DFT results

We ran r2SCAN on an O atom (bonded to 2 Ga and 1 Zn; 3.83 Å from the defect) at interstitial H (charge -1; as H on metal; nearest metals Zn at 1.6 Å, Ga at 1.9 Å, Ga at 2.9 Å, Ga at 2.9 Å and Ga at 3.0 Å) in amorphous Ga-Zn oxide (Ga:Zn = 2:1) (remark: such values missed their lab check; a learned potential made the glass; usually not the lowest form at this charge) and found that its ¹⁷O quadrupole coupling constant (C_Q) is 5.35 MHz and its electric field gradient asymmetry parameter is 0.23.

When an O atom (bonded to 2 In and 1 Ga; 3.79 Å from the defect) at an O vacancy holding one H (charge -1; as H on metal; the missing O was bonded to 1 In and 2 Ga; nearest metals Ga at 1.8 Å, In at 2.4 Å, Ga at 2.8 Å, In at 3.4 Å and Ga at 3.5 Å) in amorphous InGaZnO_x (In/Ga/Zn molar ratio 3/2/1) is calculated with LAK on r2SCAN geometries (remark: such values missed their lab check; a learned potential made the glass; it may ionize in a larger cell; metals trap two of the electrons, and in HSE06 such forms are almost never as stable as charge +1), the ¹⁷O quadrupole coupling constant (C_Q) is 3.94 MHz.

We ran LAK on r2SCAN geometries on an O atom (bonded to 3 Ga; 3.45 Å from the defect) at an O vacancy (charge 0; the missing O was bonded to 3 Ga; nearest metals Ga at 1.5 Å, Ga at 1.6 Å, Ga at 2.3 Å, Ga at 3.4 Å and Ga at 3.4 Å) in non-crystalline Ga-Zn oxide of metal composition Ga:Zn = 5:1 (remark: such values missed their lab check; a learned potential made the glass) and found that its ¹⁷O quadrupole coupling constant (C_Q) is 3.23 MHz.

When an O atom (bonded to 1 Ga and 2 Zn; 3.12 Å from the defect) at an O vacancy (charge 0; the missing O was bonded to 2 Ga and 1 Zn; nearest metals Ga at 1.4 Å, Zn at 1.9 Å, Ga at 2.0 Å, Ga at 3.3 Å and Ga at 3.4 Å) in non-crystalline Ga-Zn oxide of metal composition Ga:Zn = 1:1 is calculated with r2SCAN (remark: such values missed their lab check; a learned potential made the glass), the ¹⁷O quadrupole coupling constant (C_Q) is -3.24 MHz and the electric field gradient asymmetry parameter is 0.80.

When an O atom (bonded to 1 In and 2 Ga; to 2 Ga without the defect; 2.67 Å from the defect) at interstitial H (charge -1; as H on metal; nearest metals In at 1.7 Å, Ga at 2.3 Å, Ga at 2.7 Å, Ga at 2.9 Å and Ga at 3.0 Å) in amorphous In-Ga oxide (In:Ga = 1:5) is calculated with HSE06 on r2SCAN geometries (remark: such values missed their lab check; a learned potential made the glass; usually not the lowest form at this charge; includes a lasting rearrangement of the glass), the ¹⁷O quadrupole coupling constant (C_Q) is 5.43 MHz.

We ran r2SCAN on an O atom (bonded to 3 In and 1 Ga; 2.65 Å from the defect) at an O vacancy (charge 0; the missing O was bonded to 3 In and 1 Ga; nearest metals In at 1.7 Å, Ga at 1.8 Å, In at 2.2 Å, In at 2.6 Å and Ga at 3.0 Å) in amorphous In-Ga oxide (In:Ga = 1:1) (remark: such values missed their lab check; a learned potential made the glass) and found that its ¹⁷O quadrupole coupling constant (C_Q) is 2.33 MHz and its electric field gradient asymmetry parameter is 0.84.

We ran HSE06 on r2SCAN geometries on an O atom (bonded to 2 In and 1 Ga; 2.76 Å from the defect) at an O vacancy holding two H (charge 0; as two H on metals; the missing O was bonded to 3 In and 1 Ga; nearest metals Ga at 1.9 Å, In at 2.3 Å, In at 2.4 Å, In at 2.8 Å and Zn at 3.3 Å) in low-density amorphous InGaZnO₄ (5.53 g/cm³) (remark: such values missed their lab check; a learned potential made the glass; includes a lasting rearrangement of the glass; the sign means little, as η is near 1) and found that its ¹⁷O quadrupole coupling constant (C_Q) is 4.64 MHz.

We ran HSE06 on r2SCAN geometries on an O atom (bonded to 1 In and 2 Ga; 3.80 Å from the defect) at interstitial H (charge +1; as a hydroxyl; nearest metals Zn at 2.3 Å, Ga at 2.3 Å, Zn at 2.8 Å, Ga at 2.9 Å and Ga at 3.0 Å) in amorphous InGaZnO_x (In/Ga/Zn molar ratio 1/3/2) (remark: such values missed their lab check; a learned potential made the glass; includes a lasting rearrangement of the glass) and found that its ¹⁷O quadrupole coupling constant (C_Q) is 5.35 MHz.

When an O atom (bonded to 1 In, 1 Ga and 1 Zn; to 2 In, 1 Ga and 1 Zn without the defect; 2.65 Å from the defect) at interstitial H (charge -1; as H on metal; nearest metals Ga at 1.6 Å, In at 2.1 Å, In at 2.9 Å, Zn at 3.4 Å and Ga at 3.7 Å) in amorphous InGaZnO_x (In/Ga/Zn molar ratio 2/1/3) is calculated with r2SCAN (remark: such values missed their lab check; a learned potential made the glass; usually not the lowest form at this charge; includes a lasting rearrangement of the glass), the ¹⁷O quadrupole coupling constant (C_Q) is 3.59 MHz and the electric field gradient asymmetry parameter is 0.78.

When an O atom (bonded to 3 In and 1 Zn at 1.94 to 2.28 Å) in non-crystalline In-Zn oxide of metal composition In:Zn = 1:2 (defect-free quenched configuration #5) is calculated with HSE06 on r2SCAN geometries (remark: such values missed their lab check; a learned potential made the glass), the ¹⁷O quadrupole coupling constant (C_Q) is -3.09 MHz.

When an O atom (bonded to 4 In; 3.71 Å from the defect) at interstitial H (charge +1; as a hydroxyl; nearest metals In at 2.3 Å, Ga at 2.4 Å, Ga at 2.7 Å, In at 3.0 Å and In at 3.2 Å) in non-crystalline In-Ga oxide of metal composition In:Ga = 2:1 is calculated with LAK on r2SCAN geometries (remark: such values missed their lab check; a learned potential made the glass), the ¹⁷O quadrupole coupling constant (C_Q) is -2.89 MHz.

We ran r2SCAN on an O atom (bonded to 2 In, 1 Ga and 1 Zn; 2.70 Å from the defect) at an O vacancy holding one H (charge +1; as H on metal; the missing O was bonded to 2 In and 1 Ga; nearest metals Ga at 1.9 Å, In at 2.3 Å, In at 2.3 Å, Zn at 3.0 Å and In at 3.7 Å) in amorphous InGaZnO_x (In/Ga/Zn molar ratio 1/2/1) (remark: such values missed their lab check; a learned potential made the glass) and found that its ¹⁷O quadrupole coupling constant (C_Q) is -3.74 MHz and its electric field gradient asymmetry parameter is 0.56.

We ran LAK on r2SCAN geometries on an O atom (neighbours Zn at 1.96 Å (which has 4 O), In at 2.11 Å (5 O), In at 2.15 Å (4 O), In at 2.40 Å (5 O); 2.64 Å from the defect) at an O vacancy holding two H (charge 0; as two H on metals; the missing O was bonded to 3 In and 1 Zn; nearest metals In at 2.2 Å, Zn at 2.2 Å, In at 2.3 Å, In at 2.5 Å and Ga at 3.2 Å) in amorphous InGaZnO_x (In/Ga/Zn molar ratio 4/1/1) (remark: such values missed their lab check; a learned potential made the glass) and found that its ¹⁷O quadrupole coupling constant (C_Q) is 2.33 MHz and its electric field gradient asymmetry parameter is 0.58.

When an O atom (bonded to 2 In and 2 Zn; 3.08 Å from the defect) at an O vacancy holding one H (charge +1; as H on metal; the missing O was bonded to 1 Ga and 2 Zn; nearest metals Ga at 1.8 Å, Zn at 2.1 Å, Zn at 2.8 Å, Zn at 3.2 Å and Zn at 3.3 Å) in amorphous InGaZnO_x (In/Ga/Zn molar ratio 1/1/4) is calculated with HSE06 on r2SCAN geometries (remark: such values missed their lab check; a learned potential made the glass; the sign means little, as η is near 1), the ¹⁷O quadrupole coupling constant (C_Q) is 2.57 MHz.

We ran HSE06 on r2SCAN geometries on an O atom (bonded to 2 In and 1 Zn; 2.14 Å from the defect) at interstitial H (charge -1; as a hydroxyl; nearest metals Zn at 2.6 Å, In at 2.8 Å, Ga at 2.8 Å, In at 2.8 Å and Zn at 2.9 Å) in amorphous InGaZnO_x (In/Ga/Zn molar ratio 3/1/2) (remark: such values missed their lab check; a learned potential made the glass; it may ionize in a larger cell; metals trap two of the electrons, and in HSE06 such forms are almost never as stable as charge +1) and found that its ¹⁷O quadrupole coupling constant (C_Q) is 4.65 MHz.

When an O atom (bonded to 1 Ga and 3 Zn; 2.54 Å from the defect) at an O vacancy (charge +2; the missing O was bonded to 1 Ga and 2 Zn; nearest metals Ga at 1.8 Å, Zn at 2.1 Å, Zn at 2.5 Å, Zn at 3.2 Å and Zn at 3.6 Å) in non-crystalline Ga-Zn oxide of metal composition Ga:Zn = 1:5 is calculated with r2SCAN (remark: such values missed their lab check; a learned potential made the glass), the ¹⁷O quadrupole coupling constant (C_Q) is 2.91 MHz and the electric field gradient asymmetry parameter is 0.76.

We ran LAK on r2SCAN geometries on an O atom (neighbours Ga at 1.83 Å (which has 4 O), In at 2.12 Å (5 O), In at 2.17 Å (5 O); 2.51 Å from the defect) at an O vacancy holding one H (charge +1; as H on metal; the missing O was bonded to 2 In and 1 Ga; nearest metals Ga at 1.7 Å, In at 2.1 Å, In at 2.3 Å, Ga at 3.4 Å and Ga at 3.5 Å) in non-crystalline In-Ga oxide of metal composition In:Ga = 1:2 (remark: such values missed their lab check; a learned potential made the glass) and found that its ¹⁷O quadrupole coupling constant (C_Q) is 6.00 MHz and its electric field gradient asymmetry parameter is 0.19.

We ran r2SCAN on an O atom (bonded to 1 In and 3 Zn; 3.20 Å from the defect) at an O vacancy holding two H (charge 0; as two H on metals; the missing O was bonded to 1 In and 3 Zn; nearest metals In at 2.0 Å, Zn at 2.1 Å, Zn at 2.1 Å, Zn at 2.3 Å and In at 3.3 Å) in non-crystalline In-Zn oxide of metal composition In:Zn = 1:3 (remark: such values missed their lab check; a learned potential made the glass; the sign means little, as η is near 1) and found that its ¹⁷O quadrupole coupling constant (C_Q) is -2.59 MHz and its electric field gradient asymmetry parameter is 0.90.

When an O atom (bonded to 3 In; to 4 In without the defect; 1.82 Å from the defect) at interstitial H (charge -1; as a hydroxyl; nearest metals In at 2.7 Å, In at 2.7 Å, In at 2.7 Å, In at 2.8 Å and Ga at 3.1 Å) in amorphous InGaZnO_x (In/Ga/Zn molar ratio 3/1/1) is calculated with r2SCAN (remark: such values missed their lab check; a learned potential made the glass; metals trap two of the electrons, and in HSE06 such forms are almost never as stable as charge +1; includes a lasting rearrangement of the glass), the ¹⁷O quadrupole coupling constant (C_Q) is -2.73 MHz and the electric field gradient asymmetry parameter is 0.74.

When an O atom (bonded to 3 In; 3.33 Å from the defect) at an O vacancy holding one H (charge +1; as H on metal; the missing O was bonded to 3 In and 1 Ga; nearest metals Ga at 2.0 Å, In at 2.1 Å, In at 2.2 Å, In at 2.4 Å and In at 3.6 Å) in amorphous In-Ga oxide (In:Ga = 3:1) is calculated with LAK on r2SCAN geometries (remark: such values missed their lab check; a learned potential made the glass), the ¹⁷O quadrupole coupling constant (C_Q) is 5.15 MHz.

When an O atom (bonded to 1 Ga and 2 Zn at 1.81 to 1.93 Å) (the higher in coupling of 2 such) in non-crystalline Ga-Zn oxide of metal composition Ga:Zn = 1:2 (defect-free quenched configuration #7) is calculated with r2SCAN (remark: such values missed their lab check; a learned potential made the glass), the ¹⁷O quadrupole coupling constant (C_Q) is 4.91 MHz and the electric field gradient asymmetry parameter is 0.29.

We ran HSE06 on r2SCAN geometries on an O atom (bonded to 1 Ga and 2 Zn at 1.83 to 1.99 Å) in amorphous InGaZnO_x (In/Ga/Zn molar ratio 1/3/6) (defect-free quenched configuration #8) (remark: such values missed their lab check; a learned potential made the glass) and found that its ¹⁷O quadrupole coupling constant (C_Q) is 4.23 MHz.

When an O atom (bonded to 1 In and 2 Ga; 3.18 Å from the defect) at an O vacancy (charge +2; the missing O was bonded to 1 In, 1 Ga and 1 Zn; nearest metals Zn at 2.2 Å, In at 2.4 Å, Ga at 2.7 Å, Ga at 3.2 Å and Ga at 3.8 Å) in amorphous In-Ga-Zn oxide (In:Ga:Zn = 1:4:1) is calculated with r2SCAN (remark: such values missed their lab check; a learned potential made the glass), the ¹⁷O quadrupole coupling constant (C_Q) is 4.54 MHz and the electric field gradient asymmetry parameter is 0.83.

We ran LAK on r2SCAN geometries on an O atom (bonded to 4 In; 3.88 Å from the defect) at interstitial H (charge +1; as a hydroxyl; nearest metals In at 2.6 Å, In at 2.6 Å, In at 2.7 Å, In at 2.7 Å and In at 2.8 Å) in amorphous In-Ga-Zn oxide (In:Ga:Zn = 5:1:3) (remark: such values missed their lab check; a learned potential made the glass; the sign means little, as η is near 1) and found that its ¹⁷O quadrupole coupling constant (C_Q) is -0.95 MHz.